Within rVV10, GaLuTe3 (space group Cmc2_1) (remark: doubtful: the gap is so narrow that the bands may be inverted) is found to have a directional harmonic mean hole mass ⟨1/mh*⟩⁻¹ of 0.281 m0.
Within PBEsol, GaAl4N5 (space group Imm2) is found to have a directional harmonic mean hole mass ⟨1/mh*⟩⁻¹ of 0.896 m0, a G_Hill of 115.7 GPa, an E_Hill of 290.5 GPa, a νH of 0.256 and a Vickers hardness (empirical model) of 17.47 GPa.
Within r2SCAN+D3(BJ), Ca2Ga2Se5 (space group P-3m1) is found to have a directional harmonic mean hole mass ⟨1/mh*⟩⁻¹ of 0.524 m0.
Within PBEsol, ordered Sc0.2Al0.4Ga0.4N (space group R3m) is found to have a directional harmonic mean hole mass ⟨1/mh*⟩⁻¹ of 0.726 m0, a G_Hill of 70.01 GPa, an E_Hill of 186.0 GPa, a C11 of 326.1 GPa and a C12 of 118.7 GPa.